optB88-vdW predicts that orthorhombic CuBiZrS4 (copper bismuth zirconium sulfide) (Imma) has a calculated smallest valence-to-conduction band gap at the same k-point of 0.450 eV.
HSEsol predicts that monoclinic Li3Tl2Br5 (lithium thallium bromide) (C2/m) has a calculated band gap of 3.76 eV.
HSE06 gives cubic WRu2Zn intermetallic (Fm-3m) (at 2.5 GPa) a calculated band gap of 0.00 eV.
HSE06 predicts that ZrPd2Sn (P63/mmc) has a volume per atom of 18.4 Å³ per atom.
PBEsol gives cubic CoGaSn intermetallic (F-43m) (remark: without LO-TO splitting) a highest-frequency Γ mode without LO–TO splitting of 211 cm⁻¹.
rVV10 gives trigonal WMoSe3Te (P3m1) a volume per atom of 22.6 Å³ per atom.
PET-MAD-S 1.6 (machine-learned potential) gives orthorhombic SnGe3Si6 (Imm2) (+3% biaxial strain in the (100) plane, other dimensions held) (remark: without LO-TO splitting) a highest-frequency Γ mode without LO–TO splitting of 454 cm⁻¹.
PBEsol predicts that orthorhombic Cs2K2TiTe4 (cesium potassium titanium telluride) (C222) has a calculated band gap of 1.58 eV.
rVV10 gives tetragonal CHN (remark: without LO-TO splitting) a highest-frequency Γ mode without LO–TO splitting of 3110 cm⁻¹.
PBEsol predicts that monoclinic Mg2BeTe3 (magnesium beryllium telluride) (Cc) has an average electron effective mass of 0.37 m_e.
r2SCANh gives trigonal InGaAlN3 (indium gallium aluminum nitride) (P3m1) (at 10 GPa) a calculated smallest valence-to-conduction band gap at the same k-point of 2.038 eV.
SG4 gives tetragonal Cs2K2OAt2 (I4/mmm) (remark: doubtful) a harmonic average of the effective mass of holes over crystal directions of 2.369 m_e.
PBEsol+DMFT predicts that ZrTaV2Ge2 (P4mm) has a maximum long-time d-shell magnetic moment in the paramagnetic phase of 0.157 Bohr magnetons, a largest instantaneous d-shell magnetic moment of 1.827 Bohr magnetons and a ratio of the quasiparticle effective mass to the band mass of 1.131.
MACE-MPA-0 (machine-learned potential) predicts that cubic Ba2LaFeO6 (barium lanthanum iron oxide) (Fm-3m) (remark: not the ground state; without LO-TO splitting) has a highest-frequency Γ mode without LO–TO splitting of 556 cm⁻¹.
PET-OMAD-S (machine-learned potential) gives monoclinic MgSn2HgS4 (magnesium tin mercury sulfide) (P2/m) a formation energy of -0.60 eV atom⁻¹.
PBEsol predicts that monoclinic AgBS2 (P21) has a volume per atom of 17.8 Å³ per atom.